Computed values

ZrCo2Ni4 (I4/mmm, #139); r2SCAN; local magnetic moment on Zr -0.18 μ_B; local magnetic moment on Co 1.95 μ_B; local magnetic moment on Ni 0.42 μ_B
CeMnI6 (P-31m, #162); r²SCAN+U+rVV10; local magnetic moment on Ce 0.12 μ_B; local magnetic moment on Mn 4.60 μ_B
Fr3TiF6 (Immm, #71); r²SCAN+U; local magnetic moment on Ti 0.72 μ_B
MoNi5Pt6 (Cmmm, #65); r2SCAN; local magnetic moment on Mo -0.20 μ_B